Calculated properties

Crystal & Space group & Method & Minimum first-shell distance around Zr [Å] & Distance from zirconium to the furthest atom in its first coordination sphere [Å] \\
\hline
monoclinic BaZrAsPO$_{8}$ & Cm & r²SCAN & 2.035 & 2.107 \\